At the r²SCAN on HSE06 geometries level, the F_O-Nb_Hf associate in monoclinic hafnia (charge -1, spin 1/2, on the O site with 3 Hf at a mean 2.08 Å, about C1 symmetry, nucleus: Hf with 7 O at 2.04 to 2.29 Å, 3.31 Å from the atom with the most spin) (remark: hardly checked against measurements for such a metal; this charge is never the stable one; the isotropic part lacks core polarization) shows an A_iso(¹⁷⁷Hf) of 7.75 MHz and a ¹⁷⁷Hf anisotropic hyperfine parameter b (A∥ = a + 2b) of 0.37 MHz.